Simulation summary

Au substituting for Pd (next to 3 Ge and 9 Pd) in Pd25Ge9 [P-3] (1 in 25) was studied in MGGAC, where its average DOS within approximately ±0.4 eV of the Fermi level equals 0.402 states/eV per atom.

Within r2SCAN, the (010) surface of TiMo3 [P21/m] (6.6 Å film) is found to have an average DOS within approximately ±0.2 eV of the Fermi level of 0.967 states/eV per atom.

Within HSEsol+SOC, ordered LaGa₀.₅Al₂.₅(010) surface [Amm2, no. 38] (film 9.9 angstroms in thickness) is found to have a computed band gap of 0.00 eV.

Within PBEsol, a neutral O interstitial in InGa2P3 [P2] (24-atom cell, from the pure elements) is found to have an energy of formation of -1.42 eV.